Simulation summary

Crystal	Space group	System	Theory	Remark	Result
ZnInGaO₄ (zinc indium gallium oxide)	R3m	W_{In} center, ordered structure, charge state +3, phonon-carrier scattering neglected, defect concentration 1×10²⁰ cm⁻³, directionally averaged	r2SCAN + T-matrix and Boltzmann transport	this method missed its lab check on dopants that give free carriers; the defect's scattering is probably a little low; the change in the bonds probably reaches beyond the atoms calculated; the real, disordered material conducts heat much less well	lattice thermal conductivity κ_L at 300 K including only the force-constant perturbation of the defect 16.8 W/m·K
zinc-blende GeSi	F-43m	Sn on Ge's site, ordered model, neutral, 1e20 defects/cm³	HSE06 (partly with r2SCAN force constants) + T-matrix and Boltzmann transport	the same calculation in r2SCAN missed its lab check; the real, disordered material conducts heat much less well	phonon thermal conductivity at 300 K with the defect's mass mismatch but unchanged force constants 85.6 W/m·K; lattice thermal conductivity κ_L at 300 K including only the force-constant perturbation of the defect 117 W/m·K
sapphire (Al₂O₃)	-	Fe_{Al} center, defect conc. 1E20/cm³, zero charge, 5 unpaired e⁻	PBEsol (partly with r2SCAN force constants) + T-matrix and Boltzmann transport	the same calculation in r2SCAN missed its lab check; leaves out scattering by the defect's spin or reorientation	lattice thermal conductivity perpendicular to the c axis at 300 K 31.6 W/m·K; lattice contribution to the thermal conductivity in the c direction at 300 K 31.7 W/m·K
wurtzite GaN	-	Cr_{Ga} center, defects with charge +1 and 2 unpaired electrons, no phonon scattering by free carriers, mean over crystal directions	r2SCAN + T-matrix and Boltzmann transport	this method missed its lab check on dopants that give free carriers; the defect's scattering is probably a little low; leaves out scattering by the defect's spin or reorientation; the change in the bonds probably reaches beyond the atoms calculated	κ_lat(300 K) at a defect concentration of 1×10¹⁷ cm⁻³ 240 W/m·K; lattice thermal conductivity κ_L (300 K, 1e18 defects/cm³) 240 W/m·K; lattice thermal conductivity κ_l (300 K, 1e19 defects/cm³) 232 W/m·K; k_ph (300 K, defect conc. 1e20 cm⁻³) 189 W/m·K; lattice part of the thermal conductivity at 300 K with 1 × 10²¹ defects per cm³ 106 W/m·K
2H-AlN	-	Mn_{Al} center, defects with charge -1 and 5 unpaired electrons, no phonon scattering by free carriers, mean over crystal directions	HSE06 (partly with r2SCAN force constants) + T-matrix and Boltzmann transport	the same calculation in r2SCAN missed its lab check on dopants that give free carriers; the defect's scattering is probably a little low; leaves out scattering by the defect's spin or reorientation	κ_lat(300 K) at a defect concentration of 1×10¹⁷ cm⁻³ 339 W/m·K; lattice thermal conductivity κ_L (300 K, 1e18 defects/cm³) 333 W/m·K; lattice thermal conductivity κ_l (300 K, 1e19 defects/cm³) 288 W/m·K; k_ph (300 K, defect conc. 1e20 cm⁻³) 171 W/m·K; lattice part of the thermal conductivity at 300 K with 1 × 10²¹ defects per cm³ 67.2 W/m·K
diamond (C)	-	Bᵢ center, charge state q = 0, spin S = 1/2, defect density 1×10²⁰ cm⁻³	PBEsol (partly with r2SCAN force constants) + T-matrix and Boltzmann transport	the same calculation in r2SCAN missed its lab check; leaves out scattering by the defect's spin or reorientation; from a small supercell, whose images affect the defect strongly	lattice thermal conductivity κ_L at 300 K with the defect modeled as a massless force-constant perturbation 631 W/m·K
3C-CSi	F-43m	Sc_{C} center, q = +3, off-site relaxation to a geometry resembling Sc_i + neighboring vacancy, w/o free-carrier scattering	r2SCAN + T-matrix and Boltzmann transport	this method missed its lab check on dopants that give free carriers; the defect's scattering is probably a little low; rough, as an atom is too loosely held to be harmonic	κ_lat(300 K) at a defect concentration of 1×10¹⁷ cm⁻³ 501 W/m·K; lattice thermal conductivity κ_L (300 K, 1e18 defects/cm³) 471 W/m·K; lattice thermal conductivity κ_l (300 K, 1e19 defects/cm³) 334 W/m·K; k_ph (300 K, defect conc. 1e20 cm⁻³) 129 W/m·K
B4 OZn	-	Mo_{Zn} center, defects of charge +4 at 1×10²⁰ cm⁻³, no scattering by free electrons or holes, mean over crystal directions	PBEsol (partly with r2SCAN force constants) + T-matrix and Boltzmann transport	the same calculation in r2SCAN missed its lab check on dopants that give free carriers; the defect's scattering is probably a little low; the change in the bonds probably reaches beyond the atoms calculated; rough, as a distortion around the defect is nearly unstable	lattice thermal conductivity at 300 K with a boundary scattering length of 20 nm 6.39 W/m·K; lattice thermal conductivity at 300 K with a boundary scattering length of 100 nm 9.19 W/m·K; lattice thermal conductivity at 300 K with a boundary scattering length of 1000 nm 12.5 W/m·K
cubic AsIn	F-43m	P_{As} center, neutral, defect concentration 1 × 10²⁰ cm⁻³	HSE06 (partly with r2SCAN force constants) + T-matrix and Boltzmann transport	the same calculation in r2SCAN missed its lab check	lattice thermal conductivity at 300 K with a boundary scattering length of 20 nm 3.34 W/m·K; lattice thermal conductivity at 300 K with a boundary scattering length of 100 nm 7.63 W/m·K; lattice thermal conductivity at 300 K with a boundary scattering length of 1000 nm 16.3 W/m·K
α-Ga₂O₃	R-3c	Mg_{Ga} center, defects of charge -1, no scattering by free electrons or holes, mean over crystal directions	PBEsol (partly with r2SCAN force constants) + T-matrix and Boltzmann transport	the same calculation in r2SCAN missed its lab check on dopants that give free carriers; the defect's scattering is probably a little low	κ_lat(300 K) at a defect concentration of 1×10¹⁷ cm⁻³ 15.3 W/m·K; lattice thermal conductivity κ_L (300 K, 1e18 defects/cm³) 15.2 W/m·K; lattice thermal conductivity κ_l (300 K, 1e19 defects/cm³) 15.2 W/m·K; k_ph (300 K, defect conc. 1e20 cm⁻³) 14.8 W/m·K; lattice part of the thermal conductivity at 300 K with 1 × 10²¹ defects per cm³ 12.3 W/m·K